First-principles data

r2SCAN+U predicts that MgZnNiF6 (space group P-31c) has a per-axis rms displacement of Mg atoms from equilibrium at 298 K of 0.081 angstrom, a per-axis rms displacement of Zn atoms from equilibrium at 298 K of 0.083 angstrom, a per-axis rms displacement of Ni atoms from equilibrium at 298 K of 0.071 angstrom and a per-axis rms displacement of F atoms from equilibrium at 298 K of 0.092 angstrom. HSE06 + spin-orbit coupling gives holes in the valence band of BiLa2O5 (space group #14) a Seebeck coefficient S at T = 900 K and doping concentration 1e+18 cm⁻³ of -5 uV/K, a Seebeck coefficient S at T = 900 K and doping concentration 1e+19 cm⁻³ of 0 uV/K, a Seebeck coefficient S at T = 900 K and doping concentration 1e+20 cm⁻³ of 46 uV/K and a Seebeck coefficient S at T = 900 K and doping concentration 1e+21 cm⁻³ of 73 uV/K.